Simulation summary

crystal, symmetry, system, method, remark, result
diamond cubic silicon, -, "Bi–N defect pair (Bi(Si)–N(i)), total magnetization (μB): 1 for q = +1, 0 for q = 0", DD-r2SCAN, -, ε(+1/0) − Ev 0.34 eV; Ec − ε(+1/0) 0.81 eV
alpha-quartz silica, P3221, "Al–Al defect pair (Al(Si)–Al(Si)), energetically preferred configuration in each charge state", DD-r2SCAN, not checked against measurements, ε(+1/0) − Ev 1.82 eV; pressure coefficient of ε(+1/0) − EV 47 meV/GPa; linear pressure coefficient of E_CBM − ε(+1/0) 82 meV/GPa
m-hafnium oxide, -, "interstitial W atom (W(i)), energetically preferred configuration in each charge state", DD-r2SCAN, not checked against measurements, ε(+2/+1) − Ev 4.31 eV; pressure coefficient of ε(+2/+1) − EV 29 meV/GPa; linear pressure coefficient of E_CBM − ε(+2/+1) -21 meV/GPa
MgZnSe2, P-4m2, "Hf at the Mg position (Hf(Mg)), ordered phase of the alloy", HSE, "spin-orbit coupling matters here, and is left out; less sure for a partly filled d or f shell; the host's gap may be too narrow", ε(+2/+1) − Ev 1.94 eV; Ec − ε(+2/+1) 1.00 eV; ε(+1/0) − Ev 2.84 eV; Ec − ε(+1/0) 0.10 eV
wurtzite gallium nitride, P63mc, "Be–vacancy defect pair (Be(Ga)–v(Ga)), total magnetization (μB): 2 for q = -2, 1 for q = -3", HSE, the pair isn't bound at some charges, ε(−2/−3) − Ev 2.15 eV; Ec − ε(−2/−3) 1.06 eV
3C-silicon carbide, -, "Co at the Si position (Co(Si)), net spin moment: 3 μB for charge 0, 4 μB for charge -1, metastable defect configuration for charge 0", DD-r2SCAN, the spin is unsure, ε(0/−1) − Ev 1.09 eV; Ec − ε(0/−1) 1.51 eV
disilicon dinitride oxide, Cmc21, "C–C defect pair (C(N)–C(N)), energetically preferred configuration in each charge state", DD-r2SCAN, not checked against measurements, ε(0/−1) − Ev 3.52 eV; pressure coefficient of ε(0/-1) − EV 15 meV/GPa; linear pressure coefficient of E_CBM − ε(0/-1) 48 meV/GPa
2H-molybdenum diselenide, -, interstitial Fe atom (Fe(i)), HSE, a lower state may be missing; less sure for a partly filled d or f shell; a charge may not be stable; this method missed its lab check, ε(+1/0) − Ev 1.19 eV; Ec − ε(+1/0) 0.22 eV; ε(0/−1) − Ev 1.32 eV; Ec − ε(0/−1) 0.09 eV